Computed values

## an isolated pair of neutral Te and Lu atoms, lowest electronic state found, relative to the separate atoms
scalar-relativistic CCSD(T) results
remark: not checked against measurements
interaction energy (2 Å apart): 1.878 eV
interaction energy (2.2 Å apart): -1.870 eV
interaction energy (2.4 Å apart): -3.451 eV